DFT results

crystal  symmetry  method  result
Sr3Zn3Al2  Cmcm  r²SCAN  DOS at EF 0.49 per eV per atom
Ta2O3(SO3)2  P21/c  r²SCAN  CBM effective mass 5.30 m_e
Ru5GaGe4  P4/mmm  r²SCAN  resistivity–mean free path product along the worst axis 17.1 ×10⁻¹⁶ Ω m²
Ta4NiP  P4/mcc  r²SCAN  DOS at the Fermi level (SOC included) 0.70 per eV per atom; E_coh (SOC) 6.85 eV atom⁻¹
rubidium iodate  R3m  r²SCAN  mean net atomic charge of Rb from Bader analysis 0.89 e; mean net atomic charge of I from Bader analysis 2.67 e; mean net atomic charge of O from Bader analysis -1.18 e
La12InSi6  Im-3  r²SCAN  principal EFG component Vzz at the La site 10.9 ×10²¹ V/m²; η of the EFG at La 0.49; magnitude of the La quadrupole coupling constant 54.5 MHz; La NQR frequency ν_NQR (highest line) 11.4 MHz; principal EFG component Vzz at the In site 0.00 ×10²¹ V/m²; principal EFG component Vzz at the Si site -1.96 ×10²¹ V/m²
rubidium dimolybdate  P-1  r²SCAN shifted to the HSE06 gap  long-wavelength refractive index 1.89; high-frequency dielectric constant 3.56; refractive index at 589 nm 1.93; double refraction at long wavelengths 0.095; birefringence at 589 nm 0.110; Abbe number (νd) 28
Sr2Au3ZnIn4  P-4m2  r²SCAN  DOS at EF 0.44 per eV per atom
Sc2Ge3  Immm  r²SCAN  elastic stiffness constant C11 145 GPa; elastic stiffness constant C12 67.5 GPa; elastic stiffness constant C13 57.8 GPa; elastic stiffness constant C22 130 GPa; elastic stiffness constant C23 39.0 GPa; elastic stiffness constant C33 194 GPa
Nb3S5  P1  r²SCAN  plasma energy 0.50 eV; RMS Fermi velocity 1.52 ×10⁵ m/s; ρ0 × λ 357 ×10⁻¹⁶ Ω m²; ωp,min 0.32 eV; largest principal plasma frequency 0.60 eV; product of bulk resistivity and mean free path (ρ0λ) along the optimal axis 257 ×10⁻¹⁶ Ω m²
LiCrAl6  P4/mmm  r²SCAN  heat of formation -0.1 eV atom⁻¹
HfPd2Zn3  P6/mmm  r²SCAN  unscreened plasma energy of the conduction electrons 5.23 eV; lowest of the three principal unscreened plasma energies 4.57 eV; first (lowest) plasmon energy 12.27 eV; localized surface plasmon resonance quality factor −ε1/ε2 at 633 nm 0.38; solar absorptance at zero transmittance 37 %; visible light transmittance of a 10 nm film 32 %
SrBePF  P4/nmm  r²SCAN  m* of holes parallel to the (001) plane 0.36 m_e
NaBiSn2Br8  P2/m  r²SCAN+rVV10  mean net atomic charge of Na from Bader analysis 0.88 e; mean net atomic charge of Bi from Bader analysis 1.53 e; mean net atomic charge of Sn from Bader analysis 1.22 e; mean net atomic charge of Br from Bader analysis -0.61 e
SrZr(AsO4)2  C2/m  r²SCAN + SOC  valence-band spin splitting Δv 0.00 meV; valence-band spin-splitting coefficient α 0.00 eV Å; spin splitting of the conduction band 0.00 meV; SOC-induced spin-splitting parameter α (conduction band) 0.00 eV Å
barium gadolinium fluoride  C2/c  r²SCAN  saturation magnetization 0.76 T
LaPt2Sb2  P4/nmm  r²SCAN  5s orbital population per Sb atom (occupied states) 1.6; mean energy of the filled antimony 5s states measured from the Fermi level -10.15 eV; 5p orbital population per Sb atom (occupied states) 3.3; mean energy of the filled antimony 5p states measured from the Fermi level -4.17 eV
Tl6VBr8  Fm-3m  r²SCAN+U+rVV10  CBM effective mass 0.32 m_e
Cr2Zn2Al7  C2/m  r²SCAN  DOS at EF 0.36 per eV per atom
La3Mg2Sn4  C2/m  r²SCAN  ε″ (interband, 3 eV) 17; ε″ (interband, 5 eV) 7.2
Na2Pr4O2Cl9  P21/m  r²SCAN  effective density of states at the valence band edge at 300 K 3.1e+20 per cm³; E(VB) − E(VB−1) in the spin channel of the valence-band maximum 0.00 eV
Ca4Ni3Bi8  P-4m2  r²SCAN+rVV10  reflectance trough wavelength 400 nm; minimum reflectance of the dip 35 %
V4P2N  Pbam  r²SCAN  DOS at EF 0.62 per eV per atom
TaFeIrGa  F-43m  r²SCAN  magnetization M 0.0 μB per atom
CsLiLa2S4  Cmcm  r²SCAN+rVV10 shifted to the HSE06 gap  direct absorption edge (α = 1 μm⁻¹) 3.35 eV; theoretical absorption onset relative to the band gap 0.51 eV; direct absorption edge (α = 10 μm⁻¹) 3.65 eV; direct contribution to the absorption coefficient at 589 nm 0.00 per μm; theoretical maximum power conversion efficiency of a 0.5 μm thick solar cell from direct absorption 2.0 %
C2H4Cl2  Pnma  r²SCAN+rVV10 shifted to the HSE06 gap  long-wavelength refractive index 1.64; high-frequency dielectric constant 2.68; refractive index at 589 nm 1.65; double refraction at long wavelengths 0.157; birefringence at 589 nm 0.166; Abbe number (νd) 58
Li2Mg3GeSi  R3m  r²SCAN  m* of holes parallel to the (001) plane 0.26 m_e; hole effective mass along the c axis 0.85 m_e
CdGaIO6  P-31c  r²SCAN  5p orbital population per I atom (occupied states) 1.4; occupied I 5p band center relative to the valence band maximum -5.90 eV; 2p orbital population per O atom (occupied states) 5.0; occupied O 2p band center relative to the valence band maximum -2.31 eV
YMgAgAl  F-43m  r²SCAN  plasma energy 5.27 eV; RMS Fermi velocity 8.26 ×10⁵ m/s; ρ0 × λ 14.7 ×10⁻¹⁶ Ω m²
DL-alanine (C3H7NO2)  -  r²SCAN+rVV10 shifted to the HSE06 gap  long-wavelength refractive index 1.58; high-frequency dielectric constant 2.51; refractive index at 589 nm 1.60; double refraction at long wavelengths 0.056; birefringence at 589 nm 0.060; Abbe number (νd) 67
TlCuMnTeSe2  P21/m  r²SCAN  DOS at EF 0.36 per eV per atom
Fe3Ni5  Cmmm  r²SCAN  CIELAB lightness L* 84; colour parameter a* -1; colour coordinate b* 2; C* 2